First-principles data

Cu<sub>3</sub>Ge (Pm-3m) | LDA | electronic DOS in a window of about ±0.2 eV centered on the Fermi energy: 0.309 states/eV per atom | average v<sub>F</sub>: 10.23 10⁵ m/s
USb<sub>2</sub>O<sub>6</sub> (C2/m), two-dimensional structure, 1 layer | PET-MAD-S 1.6+D3(BJ) (machine-learned potential) | cleavage energy: 0.55 J/m^2
Zn<sub>4</sub>AuCa<sub>5</sub> (P4/mmm) | PET-OMat-S (machine-learned potential) | elastic constant C<sub>44</sub>: 24.70 GPa | Voigt-Reuss-Hill Poisson ratio ν<sub>VRH</sub>: 0.244
ZrNi2Si, (10-10) film, about 10 Å thick (on the ordered crystal's own axes), with Pd for the outermost Ni | GGA-PBEsol | electron work function: 3.84 eV
Ga<sub>2</sub>CoIr<sub>2</sub>FeHf<sub>2</sub> (P-4m2), substitutional aluminum on the gallium site, 12.5% Al | r²SCAN | electronic DOS in a window of about ±0.4 eV centered on the Fermi energy: 0.222 states/eV per atom | spin polarization ratio near the Fermi energy: 24.81 % | net magnetic moment of the simulation cell (spin only): 3.969 μB | highest spin moment of any atom: 1.355 μB
CuAg<sub>4</sub> (I4/mmm), neutral silver vacancy (next to 8 Ag and 4 Cu), 25-atom cell | rev-vdW-DF2 | electronic DOS in a window of about ±0.4 eV centered on the Fermi energy: 0.274 states/eV per atom
MnKF<sub>4</sub> (P2<sub>1</sub>/c), (010) surface, 7.7 Å film | HSE | total magnetic moment per atom: 0.67 μB per atom
Mg3N2 (P63/mmc), S substituting for N (5-fold site), 1 in 28 | r²SCAN (remark: doubtful) | energy of substitution: 1.39 eV
SnCl<sub>2</sub> (C2/m), neutral chlorine vacancy (site 1 of 3), 27-atom cell | LDA (remark: doubtful: the moment doesn't fit the electron count, so bands are partly filled on this k-mesh) | net magnetic moment of the simulation cell (spin only): 0.889 μB | highest spin moment of any atom: 0.347 μB
AlPd<sub>5</sub>Ta (P4/mmm), neutral palladium-on-tantalum antisite, 28-atom cell, from the pure elements | PET-MAD-S 1.6 (machine-learned potential) | formation energy: 0.68 eV
ordered Zr<sub>0.5</sub>Ti<sub>0.5</sub>O<sub>2</sub> (C2/m), (001) surface, 21.7 Å film | r²SCAN | average nearest-neighbor distance: 1.936 angstrom | film thickness (nucleus to nucleus): 21.84 angstrom | minimum interatomic distance: 1.814 angstrom
CrTl<sub>2</sub>NaCl<sub>6</sub> (P-3m1) | r2SCAN+rVV10 | total magnetic moment per atom: 0.30 μB per atom
CoSc<sub>2</sub>Mg<sub>2</sub> (I4/mmm) | GGA-PBEsol | total magnetic moment per atom: 0.11 μB per atom
Hf5In (P4/mmm), (110) surface, 8.8 Å film | MS-B86bl | electron work function: 3.77 eV
In<sub>2</sub>Te (C2/m) | r²SCAN | electronic DOS in a window of about ±0.2 eV centered on the Fermi energy: 0.344 states/eV per atom
Nb5WSn2 (P-4m2) | PBEsol+DMFT | largest persistent d-electron local moment in the paramagnet: 0.122 μB | largest instantaneous d-shell magnetic moment: 1.738 μB | mass enhancement factor: 1.103
tetragonal HfSrO<sub>3</sub> (I4/mcm), substitutional carbon on the oxygen site (6-fold site), 1 in 18 | GGA-PBEsol | energy of substitution: 9.17 eV
Mo<sub>2</sub>C (P-31m), substitutional gold on the molybdenum site, 16.7% Au | GGA-PBEsol | electronic DOS in a window of about ±0.4 eV centered on the Fermi energy: 0.528 states/eV per atom
ZrTaC2 (P4/nmm), (100) surface, 9.6 Å film | MS1 (remark: doubtful) | electronic DOS in a window of about ±0.2 eV centered on the Fermi energy: 0.388 states/eV per atom
Pt<sub>6</sub>MoMg (P4/mmm), neutral platinum vacancy (next to 4 Mo and 8 Pt), 32-atom cell | TASK | electronic DOS in a window of about ±0.4 eV centered on the Fermi energy: 0.601 states/eV per atom
RhNbSi (Pnma), substitutional gold on the rhodium site, 1 in 8 | r²SCAN | unit cell dimension a: 6.432 angstrom | b-axis lattice constant: 3.753 angstrom | lattice parameter c: 7.347 angstrom | average of the 4 shortest interatomic distances from the doping site: 2.500 angstrom | volumetric strain based on volume per atom: 1.009 %
Hf<sub>4</sub>N<sub>5</sub> (I4/m) | GGA-PBEsol | formation enthalpy: -1.85 eV atom⁻¹
CsCl-type RuSi (Pm-3m), Cu substituting for Ru, 1 in 16 | r²SCAN | energy of substitution: 2.69 eV
Sn<sub>2</sub>InLa<sub>6</sub> (P-62m), (10-10) surface, 7.5 Å film | HSE (remark: doubtful: it includes the strain energy of another functional's geometry) | surface energy σ: 0.90 J/m^2